Calculated properties

Crystal, Symmetry, Case, Theory, Spin density integrated over the atom's Voronoi cell [electrons], Integrated s spin density inside the atomic PAW sphere [electrons], p-projected spin magnetization within the atom's PAW sphere [electrons], Nd↑ − Nd↓ in the atom's PAW sphere [electrons]
monoclinic hafnium(IV) oxide, "P2₁/c, monoclinic", "v_{O}–Ba_{Hf}, charge -3, spin 1/2, on the O site with 3 Hf at a mean 2.08 Å, about C1 symmetry, nucleus: Hf with 6 O at 2.15 to 2.41 Å, with the most spin", HSE06, 0.398, 0.006, 0.006, 0.263
4H-carborundum, "P6₃mc, hexagonal", "Si_{C}–Al_{Si}, 4H polytype, charge 0, spin 1/2, on the quasi-cubic site of C and the quasi-cubic site of Si, about C3v symmetry, nucleus: Si with 3 Si at 2.16 to 2.17 Å and 1 Al at 2.36 Å, part of the defect and with the most spin", HSE06, 0.411, 0.019, 0.193, 0.002
elemental silicon-I, -, "Mnᵢ–Ga_{Si}, charge 0, spin 2, about Cs symmetry, nucleus: Si with 3 Si at 2.34 to 2.39 Å, 1 Ga at 2.45 Å and 1 Mn at 2.77 Å, 2.77 Å from the atom with the most spin", HSE06, 0.007, 0.003, 0.001, 0.001